First-principles data

r2SCAN+rVV10 predicts that the etch step *AlCl + *OH + HF(g) → *AlCl-F + H2O(g) (HF turning OH into H2O) on chlorinated α-Al2O3(0001), with 5.1 terminal Cl and 5.1 bridging OH per nm² (1.37 nm² cell) has a zero-point correction to the adsorption energy before reaction of 0.06 eV and a zero-point correction to the reaction energy (from the separated reactants to the separated products) of -0.02 eV.
r2SCAN+rVV10 predicts that the reaction O-H* + Si2Cl6 → O-Si(SiCl3)Cl2* + HCl (first ligand exchange; SiCl3 = trichlorosilyl) on α-quartz SiO2(0001) with 9.7 geminal silanols per nm² (1.44 nm² cell) has a zero-point correction to the adsorption energy before reaction of 0.01 eV and a zero-point correction to the reaction energy (from the separated reactants to the separated products) of -0.12 eV.
r2SCAN+rVV10 predicts that the reaction SnCl4(g) → SnCl3* + Cl* (dissociative adsorption; SnCl3 goes to the Si rest atom and Cl to the Si adatom) at an adatom and the nearest rest atom (bare Si and bare Si) on Si(111)-(2×2) with adatoms, clean (1.54 nm² surface cell) has a zero-point correction to the adsorption energy before reaction of 0.02 eV and a zero-point correction to the reaction energy (from the separated reactants to the product) of 0.05 eV.
r2SCAN+rVV10 gives the reaction Ru(EtCp)2 → C14H17Ru* + H* (dissociative adsorption) on clean Ir(111) (surface cell area 1.02 nm²) a zero-point correction to the adsorption energy before reaction of -0.01 eV.
r2SCAN+rVV10 gives the etch step HF(g) → F (on 1 La) + H (on 1 OH), with the surface's La-O parted (HF splitting its H-F bond, starting over La and O) on hydroxylated hexagonal La2O3(0001), with 10.0 OH per nm² (1.20 nm² cell) (remark: the surface has many forms, and lower ones may exist; the surface is metastable, as it has a lower form) a zero-point correction to the adsorption energy before reaction of 0.06 eV and a zero-point correction to the reaction energy (from the separated reactants to the product) of 0.10 eV.
r2SCAN+rVV10 gives the etch step (*N)2(*NH)Si(CF3) + H2O(g) → (*N)2(*NH)Si(OH) + CHF3(g) (H2O replacing CF3) on β-Si₃N₄(0001) slab capped with 6.0 NH₂/nm² and 6.0 NH/nm² (1.50 nm² supercell) a zero-point correction to the adsorption energy before reaction of 0.1 eV and a zero-point correction to the reaction energy (from the separated reactants to the separated products) of 0.13 eV.
r2SCAN+rVV10 gives the reaction B2H6(g) → BH3* + BH3(g) (dissociative adsorption; one BH3 stays on the Ga atom) at the two atoms of one dimer (bare Ge and bare Ga) on Ge(001)-(2×1):H surface, apart from the reacting sites (surface cell area 2.56 nm²) a zero-point correction to the adsorption energy before reaction of 0.03 eV and a zero-point correction to the reaction energy (from the separated reactants to the separated products) of -0.20 eV.
r2SCAN+rVV10 predicts that the reaction O-H* + AlBr3 → O-AlBr2* + HBr (first ligand exchange) on hydroxylated HfO₂(-111) of the monoclinic phase, with 2.3 terminal and 2.3 bridging OH groups per nm² (1.31 nm² surface cell) (remark: other bonds change too; that state lies past the path's highest saddle) has a zero-point correction to the adsorption energy before reaction of 0.05 eV.
r2SCAN+rVV10 gives the etch step (*Ge)2(*GeI)GeI + I2(g) → (*Ge)(*GeI)GeI2 + *GeI (I2 breaking the Ge-Ge back bond) on Ge(100)-(2×1), with one I on each dimer atom (1.28 nm² cell) a zero-point correction to the adsorption energy before reaction of 0.01 eV and a zero-point correction to the reaction energy (from the separated reactants to the product) of 0.02 eV.
r2SCAN+rVV10 gives the etch step H(g) → H (on the site's neighbour Si), with the surface's Si-Si parted (the first reaction of H• near the Ge-Si back bond of (*Ge)(*Si)(*SiCl)GeCl) on chlorine-passivated Si₀.₅Ge₀.₅(100)-2×1 surface with a single Cl bonded to every dimer atom (near the site: one Si that starts bonded to Si at 2.35, Si at 2.37, Si at 2.38 and Ge at 2.41 Å, 1.22 nm² cell) (remark: one random arrangement of the alloy) a zero-point correction to the adsorption energy before reaction of 0.03 eV and a zero-point correction to the reaction energy (from the separated reactants to the product) of 0.19 eV.